First-principles data

## (10-14) NiCl2, reaction Ni* + 2 Cl* + CH3SH(g) → Ni vacancy + NiCl(SCH3)(g) + HCl(g) at a top Ni atom (originally bonded to 5 Cl), 1.44 nm² supercell
rev-vdW-DF2//r2SCAN+rVV10 results
remark: r2SCAN+rVV10 missed its lab check on which materials etch
net reaction energy per atom removed: 2.95 eV

## V_O in a TiN(001)/m-HfO2(010)/TiN(001) stack, interface #2, 9.4 Å from the electrode's outermost atomic layer, in the monoclinic phase of HfO2, CN = 4 (Hf), 9.4×10¹³/cm²
LAK results
remark: one site in one model
equilibrium defect charge state at the electrode's Fermi level: 0.00 e
Bader charge transfer from defect to electrode, in electrons gained by the electrode: -0.01

## bare GaN(10-10), reaction SiMe3(NMe2) → SiMe3* + NMe2* (dissociative adsorption), 0.99 nm² cell
r2SCAN+rVV10 results
remark: not checked against measurements
reactant adsorption energy (negative if bound): -1.74 eV
product energy referenced to the separated reactants: -2.22 eV

## bixbyite In2O3 (space group Ia-3), Al on In's site next to C on O's site, in its lowest form at each charge
hybrid DFT (HSE06) results
remark: not checked against measurements
relaxation volume ΔV_rel of the +2 charge state, Fermi energy at the valence band edge: 10.2 Å^3
ΔV_rel (q = +2, EF = EC): 22.0 Å^3
minimum dE_f/dε over defect orientations for biaxial tensile strain in the (001) plane, q = +2, EF at the VBM: -191 meV/%
max. slope of formation energy vs. (001) biaxial tensile strain across orientational variants of the defect, q = +2, EF = VBM: 48 meV/%
strain derivative of the defect formation energy for uniaxial stress along [110] (tensile strain positive), charge state +2, EF at the VBM, minimum over defect orientations: -91 meV/%
upper limit over orientations of the formation energy vs. tensile strain slope, uniaxial stress along [110], charge +2, Fermi energy at the valence band edge: 65 meV/%

## loss of a C atom from CC(CF3)O* to the Rh(111) surface, leaving CF3CO* + C*
rev-vdW-DF2 results
length of the breaking C-C bond at the TS: 2.03 Å
absolute value of the transition-state imaginary frequency, frozen slab: 279 cm^-1
net Bader charge of the adsorbate at the transition state: -0.70 e
ΔZPE‡ (forward): -0.05 eV

## Cl-for-Mo substitution at the CSL interface of tetragonal MoSi2(110) and TiN(111) (Ti-terminated), solute in place of Mo, 0.3 Å away from the interface plane, areal density one solute per 0.71 nm², 4:9 cell matching, rotation angle 0.1°, TiN in-plane strains of 0.9% and 0.6%
DFT (r2SCAN) results
remark: not checked against measurements; an idealized interface, with no sites tried inside the TiN; the solute relaxes over 1 Å off that site
segregation energy relative to a substitutional site in bulk MoSi2 (negative = favorable segregation): -2.65 eV

## gaseous W(CO)3(N2), name: tricarbonyl(dinitrogen)tungsten
ωB97M-V//ωB97X-D3(BJ) results
remark: not checked against measurements
vertical electron affinity: 1.56 eV
adiabatic EA: 1.70 eV
anion vertical electron detachment energy (VEDE): 2.23 eV

## gaseous Nb(NH2)2⁺, triplet, cation of: diamidoniobium
ωB97X-D3(BJ) results
E_ZPE: 1.367 eV
harmonic wavenumber of the lowest-frequency vibration: 172 cm^-1
highest harmonic vibrational frequency: 3598 cm^-1

## monoclinic (P21/c) Hf0.5Zr0.5O2 with Zn on 3.12% of the cation sites and compensating vacancies on 1.56% of the O sites, clamped to the polar phase's (001) plane at -2% biaxial strain, in its own lowest orientation, one quasi-random Zr16Hf15ZnO63 cell
DFT-PBEsol results
remark: not checked against measurements
mean static k value at fixed strain: 18.4
out-of-plane static permittivity at fixed strain, long axis along the film normal and twofold axis in plane: 15.9
tr(ε∞)/3: 5.13
minimum principal static dielectric constant (clamped, constant strain): 15.5
middle principal static relative permittivity at fixed strain: 19.4
largest principal low-frequency dielectric constant, clamped (fixed strain): 20.3

## monoclinic HfO2, Ir_Hf, spin-polarized, total moment 1 μB at charge state -4 and 0 μB at charge state -5, not the lowest-energy structure but a metastable one at charge state -4
DD-r2SCAN results
remark: it has rearranged away from the named sites; one charge is never the lowest (negative U); an unsure charge correction; such values missed their lab check
photon energy of vertical emission on electron capture at charge -4, if radiative: 0.43 eV
vertical photoionisation energy for electron release from charge state -5: 2.71 eV

## SiF3–OSi(OSiH3)3 + H3O⁺(aq) (Si–O acid hydrolysis, SiO2 cluster model), associative attack at 1 molar etchant, with 3 more water molecules included explicitly
PBE0-D3(BJ)/SMD//B3LYP-D4 results
remark: this method missed its lab check; in ωB97M-V/SMD it lies below a neighboring minimum, so is no barrier from that side; probably too high, as the hydronium must stay beside the bond
relative Gibbs energy of TS2 (hydrogen transfer, 25 °C, separated reactants as zero): 55.2 kJ mol⁻¹

## bare (110) face of tungsten, reaction SiH3(NiPr2) → SiH2(NiPr2)* + H* (SiH3(NiPr2) = (diisopropylamino)silane) at a full inhibitor layer of (dimethylamino)trimethylsilane (bound by SiMe3(NMe2) → SiC5H14N* + ½ H2; 2.0 per nm²), less one molecule per cell,, A = 1.48 nm², P = 10 Pa
transition-state theory on optB88-vdW//r2SCAN+rVV10 results
remark: not checked against measurements; assumes that the H is carried off; with estimated vibrations
log10 of the net turnover frequency in s⁻¹ at 150 °C, neglecting competing reactions: 4.3
log10 of the net turnover frequency in s⁻¹ at 250 °C, neglecting competing reactions: 4.3
log10 of the net turnover frequency in s⁻¹ at 350 °C, neglecting competing reactions: 4.3

## amorphous oxide with a metal composition of In:Ga:Zn = 1:3:2, O atom (of a hydroxyl; neighbours Ga at 1.86 Å (which has 4 O), In at 2.13 Å (5 O); H at 0.973 Å; 0.97 Å from the defect) at interstitial H (charge +1; as a hydroxyl; nearest metals Ga at 2.3 Å, Zn at 2.7 Å, In at 2.7 Å, Ga at 2.9 Å and In at 2.9 Å), 1 eV line broadening, absolute energy scale set by the measured peak of ZnO
r2SCAN with half a core hole results
remark: such values missed their lab check; a learned potential made the glass
photon energy at which the O K-edge absorption cross section first reaches 0.25 Mb: 534.44 eV
absorption-weighted mean photon energy ⟨E⟩ at the O K edge from 528 to 548 eV: 540.15 eV
energy of the 1st of 2 peaks in the oxygen K-edge X-ray absorption spectrum: 538.1 eV
O K-edge absorption peak energy (2nd of 2 peaks): 547.0 eV

## *TaCl2 → *TaCl + *Cl on TaSi2(10-12) (Si-terminated)
harmonic transition-state theory on RPBE//rev-vdW-DF2 results
log10 of the forward rate constant in s⁻¹ at 200 °C: 12.0
log10 of the forward rate constant in s⁻¹ at 300 °C: 12.1
log10 of the forward rate constant in s⁻¹ at 400 °C: 12.2
log₁₀(k_−1/s⁻¹), reverse step, per site with θ = 1 for each reacting adsorbate, T = 300 °C: 10.8

## gaseous ZnH(OEt), name: ethoxohydridozinc
ωB97M-V//ωB97X-D3(BJ) results
remark: not checked against measurements
IP_vert: 9.50 eV
ionization energy (adiabatic): 9.10 eV

## trimethyl(pyrrolidino)silane adsorbed on TiN(111), with a full layer of O in the places of the next N, coverage 1.08 × 10¹⁴ cm⁻², molecular state
r2SCAN+rVV10 results
remark: an idealized termination; a bond of the surface opens
deformation energy of the surface: 1.47 eV
adsorbate distortion energy: 0.28 eV
interaction energy between the deformed adsorbate and the deformed surface: -3.22 eV
nonlocal dispersion contribution to the adsorption energy: -0.56 eV

## gas-phase dissociative ionization e⁻ + ZnMe(GeH3) → ZnMe⁺ + GeH3 + 2 e⁻
CCSD(T)//ωB97X-D3(BJ) results
remark: not checked against measurements
thermodynamic threshold (T = 0 K): 10.21 eV

## amorphous Ta2O5 with 4.7 OH per 100 Å² of surface, bis(cyclopentadienyl)ruthenium adsorbed, A = 1.27 nm², P = 10 Pa
transition-state theory on ωB97M-V//r2SCAN+rVV10 results
remark: not checked against measurements; one patch of a glass that a learned potential made; the slab has a lower form
log10 θeq of the intact molecule at 250 °C, neglecting reactions: -2.2

## Gd–Ge co-doped polar o-phase ZrO2 (Pca2_1) with Gd on 6.25% and Ge on 3.12% of cation sites, compensated by vacancies on 1.56% of O sites, stress-free, one Zr29Gd2GeO63 SQS, monodomain, 1 = long axis, 3 = polarization direction with fluorite as the nonpolar reference
hybrid DFT (HSE06) results
remark: not checked against measurements
d31: -1.7 pm/V
d32: -2.9 pm/V
d15: 1.6 pm/V
d24: 12.1 pm/V

## HfO2:Ge (18.8 cat%) in the monoclinic P21/c phase, zero pressure, one Hf26Ge6O64 SQS
DFT (r2SCAN) results
remark: not checked against measurements; the monoclinic phase is strongly distorted
tr(ε∞)/3: 4.47

## OH⁻ formation via the gas-phase ion-pair process Ge(OH) + e → OH⁻ + Ge⁺ + e
CCSD(T)//ωB97X-D3(BJ) results
remark: not checked against measurements
thermodynamic threshold (T = 0 K): 10.22 eV

## amorphous gallium-zinc oxide (1:5 Ga:Zn), Zn atom (bonded to 4 O; 2.12 Å from the defect) at an O vacancy (charge +2; the missing O was bonded to 1 Ga and 3 Zn; nearest metals Zn at 2.1 Å, Zn at 2.2 Å, Zn at 2.3 Å, Ga at 2.4 Å and Zn at 3.5 Å)
DFT (r2SCAN) results
remark: not checked against measurements; a learned potential made the glass; includes a lasting rearrangement of the glass; without the cell's charged background, about 0.2 eV higher per unit of positive charge; with the core hole its sign may differ
initial-state ΔBE(Zn 1s) vs. the Zn mean in the defect-free film: 0.63 eV
initial-state Zn 1s core-level binding energy shift relative to the same atom in the defect-free structure: 0.60 eV

## bare Ru(0001), reaction Et2S → C4H9S* + H* (by C-H scission; Et2S = diethyl sulfide), 1.01 nm² cell
r2SCAN+rVV10 results
remark: this method missed its lab check on barriers
ETS − EIS, with the adsorbed state as initial state (IS): 0.51 eV
TS energy relative to separated reactants: -1.91 eV

## a-InGaZnO4 cooled at a rate of 3 × 10¹² K/s, In atom (bonded to 6 O; 2.96 Å from the defect) at interstitial H (charge -1; as a hydroxyl; nearest metals Ga at 2.3 Å, Zn at 2.5 Å, Zn at 2.6 Å, In at 3.0 Å and Zn at 3.1 Å)
DFT (r2SCAN) results
remark: not checked against measurements; a learned potential made the glass; it may ionize in a larger cell; metals trap two of the electrons, and in HSE06 such forms are almost never as stable as charge +1; without the cell's charged background, about 0.2 eV higher per unit of positive charge; with the core hole its sign may differ
initial-state ΔBE(In 1s) vs. the In mean in the defect-free film: 0.08 eV
initial-state In 1s core-level binding energy shift relative to the same atom in the defect-free structure: 0.47 eV

## an O vacancy near the interface of amorphous HfO2 on amorphous InGaZnO4, 2.4 Å into the amorphous InGaZnO4 from interface 1
DFT (r2SCAN) results
remark: one site in one model; one charge is only metastable; the glass itself may hold the carrier; includes a wider rearrangement of the stack; a lower structure may be missing; the same calculation in HSE06 missed its lab check
(+2/0) charge transition level above the a-InGaZnO4 VBM: 2.04 eV

## bare Mo(110) vs. hydroxylated monoclinic ZrO2(-111) (4.5 bridging OH nm⁻²), initial uptake of bis(tert-butylimido)bis(dimethylamido)molybdenum with no inhibitor, under 10 Pa of precursor
transition-state theory on rev-vdW-DF2//r2SCAN+rVV10 (no better than guessing on published processes) results
remark: this method missed its lab check on sticking probabilities; first steps on ideal surfaces, not a film's selectivity; the limits are for a further step that takes 1 s or no time; this approach missed its lab check on selectivity; uptake on Mo(110) may be too high
lower limit of log_10[R_uptake(Mo(110))/R_uptake(ZrO2)] at 250 °C: 0.2
lower limit of log_10[R_uptake(Mo(110))/R_uptake(ZrO2)] at 350 °C: 1.9
upper estimate of log10 of the uptake rate on Mo(110) relative to ZrO2 at 250 °C: 1.9
upper estimate of log10 of the uptake rate on Mo(110) relative to ZrO2 at 350 °C: 3.3

## Pt on W's site in free-standing monolayer 2H-WSe2
rev-vdW-DF2 results
lowest-energy charge state for a mid-gap Fermi level: 0.00 e

## amorphous oxide with a metal composition of In:Ga:Zn = 2:1:1, O atom (bonded to 1 In and 2 Ga; to 2 In and 2 Ga without the defect; 3.61 Å from the defect) at an O vacancy (charge +2; the missing O was bonded to 2 In and 1 Ga; nearest metals In at 2.3 Å, Ga at 2.4 Å, In at 2.4 Å, In at 2.7 Å and Ga at 3.5 Å)
DFT (r2SCAN) results
remark: such values missed their lab check; a learned potential made the glass; includes a lasting rearrangement of the glass
nuclear quadrupole coupling constant C_Q of ¹⁷O: -3.49 MHz
η (EFG): 0.72

## reaction AlH(hfac)* → AlH* + hfac* on Al-terminated θ-CuAl2(001), hfac: hexafluoroacetylacetonate
r2SCAN+rVV10//rev-vdW-DF2 results
remark: the same calculation in rev-vdW-DF2 missed its lab check; the barrier may be too low, as DFT didn't follow the whole path; DFT didn't follow the whole path
energy barrier for the surface reaction from the adsorbed initial state: 1.44 eV

## superlattice of alternating (111) layers of perovskite SrTiO3 and SrSnO3, alternating slabs of 1 and 1 cation planes, no applied stress, P21/c, pseudocubic basis (a ≤ b ≤ c), constant-strain value for one domain at 0 K
DFT (LDA) results
remark: the same calculation in r2SCAN+rVV10 missed its lab check; omits the quantum motion that keeps real SrTiO3 non-polar
average total (electronic + ionic) dielectric constant: 28.3
out-of-plane static dielectric constant: 26.6
total (electronic + ionic) dielectric constant along a: 28.1
static dielectric constant along b: 28.3
static dielectric constant along c: 28.3

## gas-phase reaction InMe2(NH2) → InMe2 + NH2
a collision-limit estimate on r2SCAN-D4//PBE0-D3(BJ) results
remark: not checked against measurements
common logarithm of an upper bound on the high-pressure-limit rate constant in s⁻¹ at 200 °C: -14.9
common logarithm of an upper bound on the high-pressure-limit rate constant in s⁻¹ at 300 °C: -9.1
common logarithm of an upper bound on the high-pressure-limit rate constant in s⁻¹ at 400 °C: -5.1

## Si–O bond scission by water in the low-k SiOCH cluster model Si(OSiH3)2(CH3)–OSiH3 under aqueous conditions, 3 additional explicit water molecules, pure water, associative mechanism
PBE0-D3(BJ)/SMD//B3LYP-D4 results
remark: this method missed its lab check
Gibbs free energy barrier at 25 °C (largest rise from the reactants or any preceding minimum): 110.1 kJ mol⁻¹
log₁₀(k_TST/s⁻¹) per bond (pure H₂O, 25 °C): -6.5